Task: estimate the harmonic transition-state theory on RPBE//rev-vdW-DF2 result for the loss of one O atom from adsorbed HCOOH to the Rh(111) surface, leaving CHOH* and O*, at a CH$_{2}$CHCH$_{2}$ precoverage of 3.0 per nm² (periodic surface cell of 1.01 square nanometres).
Answer: log10 k$_{b}$ (s⁻¹ per site, unit coverages) at 300 °C 6.9 and common logarithm of the reaction probability per surface collision from the gas phase at 300 °C, layer blocking not included -18.5

Task: estimate the harmonic transition-state theory on r2SCAN+rVV10//rev-vdW-DF2 result for the reaction Ti(CH3C(CH3)O)* → Ti* + CH3C(CH3)O* on Si-terminated C49-TiSi2(021) (axes a < c < b) (remark: the same calculation in rev-vdW-DF2 missed its lab check on barriers; the surface itself rearranges; the saddle has no imaginary mode on a rigid slab).
Answer: log10 k$_{b}$ (s⁻¹ per site, unit coverages) at 300 °C 7.7

Task: estimate the harmonic transition-state theory on rev-vdW-DF2 result for the MoSi$_{2}$(10$\bar{1}$1) surface reaction SiH$_{3}$Cl* → SiH$_{2}$Cl* + H* (hexagonal crystal structure, Si-terminated slab) (remark: this method missed its lab check on barriers; a pose with a barely broken bond is lower; the saddle is mainly another motion than the bond's breaking; further bonds break past the saddle).
Answer: log10 k$_{b}$ (s⁻¹ per site, unit coverages) at 300 °C 2.9

Task: estimate the harmonic transition-state theory on r2SCAN+rVV10//rev-vdW-DF2 result for the reaction Mo(NH2)Br2* → Mo(HBr)(NH)Br* on Mo/N-terminated β-Mo2N(001) (remark: the same calculation in rev-vdW-DF2 missed its lab check on barriers; the program warned about an electronic state; only an estimate, as no saddle converged).
Answer: base-10 logarithm of the reverse reaction rate constant in s⁻¹ at 300 °C 9.3